Calculated properties

1. Si(OEt)4 adsorbed on amorphous SiO2 with 4.1 OH per nm², coverage 0.69 × 10¹⁴ cm⁻², molecular state: rev-vdW-DF2//r2SCAN+rVV10 (remark: the same calculation in r2SCAN+rVV10 missed its lab check; one small patch, and a learned potential made the glass; the surface is metastable, as it has a lower form) binding energy to the surface (negative if bound) -1.45 eV